Computed values

Q: What does PET-OMat-S (machine-learned potential) give for HfTi2MoN4 (P2/m) (remark: doubtful: the cell and its end members may not have kept one structure)?
A: The ΔE_mix vs. R-3m Ti3MoN4 and R-3m Hf3MoN4 is 9.727 meV per atom.